Computed values

polar orthorhombic (Pca21) ZrO2 ((101) growth plane, -3% biaxial strain) was studied in r²SCAN+rVV10, where its average AIM (Bader) charge of Zr equals 2.68 e and its average AIM (Bader) charge of O equals -1.34 e.